InGa2YN4 (P3m1) / PET-MAD-S 1.6 (machine-learned potential) / lowest zone-center optical phonon frequency (negative if imaginary) 52.39 cm^-1
hafnium nickel stannide half-Heusler / DFT-r2SCAN / lowest zone-center optical phonon frequency (negative if imaginary) 172.2 cm^-1